formula, system, theory, remark, result
CsCl-type NiAl Σ75 (3 -4 0)/(2 -11 10) asymmetric grain boundary (θ = 52.2°) with S solute atoms, "lowest arrangement found, 3.25 solute atoms per nm²", DFT (r2SCAN), the solute changed the boundary's structure, shortest S–Ni interatomic distance 2.18 Å; average volume of Voronoi cells centered on S solute atoms 14.4 Å^3
S on the Si site at the (011) twin boundary in MnP-type NiSi, segregant areal density 3.01 nm^-2, DFT (r2SCAN), -, "shortest S–Ni interatomic distance 2.21 Å; shortest S–Si interatomic distance 2.63 Å; Q_Bader of solute S -0.67 e; Δδn (normal expansion, relative to clean GB) 0.09 Å"